First-principles data

r2SCAN+rVV10//rev-vdW-DF2 run on dehydrogenation of H2O* to OH* by adsorbed N,N'-dimethylacetamidinate to form the adsorbed amidine on Ru(0001), HMe-amd: N,N'-dimethylacetamidine, Me-amd: N,N'-dimethylacetamidinate (remark: the same calculation in rev-vdW-DF2 missed its lab check) finished: Ea relative to separately adsorbed reactants = 0.19 eV